Calculated properties

- gas-phase dissociation GaMeF2⁺ → GaMeF + F⁺: ωB97M-V//ωB97X-D3(BJ) (remark: not checked against measurements) reaction energy for dissociation at 0 K 11.79 eV
- gas-phase dissociation GeMe3(OSiMe3)⁺ → GeMe2(OSiMe3)⁺ + CH3: ωB97M-V//ωB97X-D3(BJ) (remark: not checked against measurements) reaction energy for dissociation at 0 K 0.80 eV